First-principles data

VAu [P4/nmm, tetragonal], P = 8 GPa
functional: DFT-LDA
net spin moment: 0.11 μB per atom

YMoN3 [Cmcm, orthorhombic]
functional: HSE
remark: without LO-TO splitting
highest-frequency Γ mode without LO–TO splitting: 975 1/cm

SrAl2O4 [Pnma, orthorhombic]
functional: GGA-PBEsol
lowest ω_opt(Γ) (< 0 if imaginary): 103.1 1/cm
average ε_∞: 3.692
polarization-averaged long-wavelength refractive index: 1.921
measured: SrAl2O4 (P21): refractive index 1.663 (at 589 nm, greatest principal value)

NaCu2PSe3S [Cm, monoclinic]
functional: PET-OMAD-S (machine-learned potential)
V/N: 20.9 A^3/atom

AlS [P6_3/mmc, hexagonal], P = 3 GPa
functional: HSE06+D3
computed minimum direct energy gap: 3.097 eV

AgCu [P63/mmc]
functional: GGA-PBEsol
lowest ω_opt(Γ) (< 0 if imaginary): 92.07 1/cm

V4AuCuC2 [P-6m2, hexagonal]
functional: HSE
remark: doubtful: it includes the strain energy of another functional's geometry
ΔH_f: -0.37 eV atom⁻¹

Ta2PtPd [Cmmm], +1.5% biaxial strain in the (001) plane, other dimensions held
functional: PET-OMat-S (machine-learned potential)
strain energy per atom: 12.16 meV atom⁻¹
⟨σ_∥⟩ (tension positive): 7.571 GPa

Hf2TiSe4Te2 [C2/m, monoclinic]
functional: r2SCAN+D3(BJ)
V/N: 26.2 A^3/atom

MgCdCo2O4 [R3m, rhombohedral]
functional: HISS
remark: not the ground state
largest atomic spin magnetic moment: 2.615 Bohr magnetons

RaMg2SeS2 [Immm]
functional: TASK
m_h* (harmonic average over directions): 0.538 m0

FrRbK2OCl2 [I4mm, tetragonal]
functional: r²SCAN
remark: doubtful
m_h* (harmonic average over directions): 1.690 m0

Cu2In [I4/mmm, tetragonal]
functional: GGA-PBEsol
product of resistivity and electron mean free path in the ab plane: 8.537 10⁻¹⁶ Ω m²
c-axis resistivity–mean free path product: 13.13 10⁻¹⁶ Ω m²

Hf2Pt2ZnHg [C2/m]
functional: r²SCAN
a-axis lattice constant: 8.938 Å
lattice parameter b: 4.412 Å
c lattice constant: 5.463 Å
calculated density: 15.67 g cm⁻³
mean distance to the closest neighbouring atom: 2.715 Å
conventional-cell β: 94.51 °

Ga2AlIn5N8 [P1, triclinic]
functional: HSE
remark: doubtful: it includes the strain energy of another functional's geometry
mixing enthalpy with respect to Pmn21 GaAl3N4 and Pmn21 GaIn3N4: 14.94 meV atom⁻¹

YHfZr2N [P4/mmm, tetragonal]
functional: r²SCAN
calculated density: 7.770 g cm⁻³
mean distance to the closest neighbouring atom: 2.482 Å
a-axis lattice constant: 4.721 Å
c lattice constant: 4.449 Å
average distance from the Y site to its 12 nearest neighbors: 3.275 Å